DFT results

compound; space group; system; method; remark; result
InBiC3N6; R3c, #161; bismuth-site silicon, 1 in 4; PBE+D3; -; "calculated maximum gap around the Fermi energy 1.168 eV; calculated HOMO-LUMO gap 0.000 eV"
In2Ga2AlAs5; Imm2, #44; -; PET-OMAD-S (machine-learned potential); without LO-TO splitting; top zone-centre optical mode 356 cm^-1